DFT results

Compound	Space group	Method	Result
Ag1 Ca1 Cl6 Mn1	P-31c	r2SCAN+U	partial DOS of Ag 4d states at E_F per eV and Ag atom 0.39; partial DOS of Ca 3d states at E_F per eV and Ca atom 0.015; partial DOS of Mn 3d states at E_F per eV and Mn atom 0.38; partial DOS of Cl 3p states at E_F per eV and Cl atom 0.20
orthorhombic Ni3Sb	-	DFT (r2SCAN)	partial DOS of Ni 3d states at E_F per eV and Ni atom 0.74; partial DOS of Sb 5s states at E_F per eV and Sb atom 0.060; partial DOS of Sb 5p states at E_F per eV and Sb atom 0.33
Ba1 Ni1 Sb2	Fmm2	r2SCAN+rVV10	partial DOS of Ba 5d states at E_F per eV and Ba atom 0.47; partial DOS of Ni 3d states at E_F per eV and Ni atom 0.81; partial DOS of Sb 5s states at E_F per eV and Sb atom 0.013; partial DOS of Sb 5p states at E_F per eV and Sb atom 0.42
Hf1 Sb2 Sr1	R-3m	r2SCAN+rVV10	partial DOS of Sr 4d states at E_F per eV and Sr atom 0.13; partial DOS of Hf 5d states at E_F per eV and Hf atom 0.28; partial DOS of Sb 5s states at E_F per eV and Sb atom 0.002; partial DOS of Sb 5p states at E_F per eV and Sb atom 0.12
At1 Cu1 Fe1 O6	P42nm	r2SCAN+U	partial DOS of Cu 3d states at E_F per eV and Cu atom 0.13; partial DOS of Fe 3d states at E_F per eV and Fe atom 0.11; partial DOS of At 6p states at E_F per eV and At atom 0.011; partial DOS of O 2p states at E_F per eV and O atom 0.19
HfV2Ga4	I4/mmm	DFT (r2SCAN)	partial DOS of Hf 5d states at E_F per eV and Hf atom 0.42; partial DOS of V 3d states at E_F per eV and V atom 0.25; partial DOS of Ga 4s states at E_F per eV and Ga atom 0.006; partial DOS of Ga 4p states at E_F per eV and Ga atom 0.048
Al5 Cu6 Y1	Fddd	DFT (r2SCAN)	partial DOS of Y 4d states at E_F per eV and Y atom 0.49; partial DOS of Cu 3d states at E_F per eV and Cu atom 0.057; partial DOS of Al 3p states at E_F per eV and Al atom 0.18
Pt8 Sb2 Y1	C2/m	DFT (r2SCAN)	partial DOS of Y 4d states at E_F per eV and Y atom 0.19; partial DOS of Pt 5d states at E_F per eV and Pt atom 0.47; partial DOS of Sb 5s states at E_F per eV and Sb atom 0.063; partial DOS of Sb 5p states at E_F per eV and Sb atom 0.28